| formula | space group | system | theory | remark | result |
|---|---|---|---|---|---|
| Ti4Ru2NiAl9 | P4mm | neutral Ti vacancy (site 4 of 4), 32-atom cell, from the pure elements | hybrid DFT (HSE06) | doubtful: it includes the strain energy of another functional's geometry | formation enthalpy 1.66 eV |
| Ta$_{2}$NbIn$_{2}$S$_{6}$ | C2, #5 | Te atom occupying a S lattice site (Te$_{\mathrm{S}}$), 1 in every 18 substituted | DFT (r2SCAN) | doubtful: it includes the strain energy of another functional's geometry | substitutional energy 1.34 eV |
| Ni$_{2}$CuAl | I$\bar{4}$m2, #119 | Co atom occupying a Ni lattice site (Co$_{\mathrm{Ni}}$) (site 1 of 2), 1 in every 16 substituted | DFT (PBEsol) | - | substitutional energy 0.50 eV |
| In$_{3}$AsSSe$_{2}$(100) surface | Pmn2$_{1}$, #31 | 4.1 Å thick | DFT (r2SCAN) | - | ionization energy 5.92 eV |
| ordered GaP$_{0.25}$As$_{0.25}$Sb$_{0.5}$ | I$\bar{4}$, #82 | Te atom occupying a P lattice site (Te$_{\mathrm{P}}$), 1 in every 4 substituted | DFT (r2SCAN) | doubtful | substitutional energy 1.11 eV |
| Sc$_{2}$Si$_{3}$(100) surface | Fdd2, #43 | 6.7 Å thick | DFT (r2SCAN) | - | mean NN distance 2.539 Å; height difference between the highest and lowest nuclei in the film 5.823 Å; smallest interatomic separation 2.373 Å |
| ZrSnS$_{4}$ | Cm, #8 | two-dimensional (2D) nanosheet, 4 layers thick | rVV10 | - | electron affinity χ 6.47 eV |
| Ti$_{3}$In | Pm$\bar{3}$m, #221 | - | PBEsol+SOC | doubtful | average electron speed at the Fermi level 1.902 10⁵ m/s |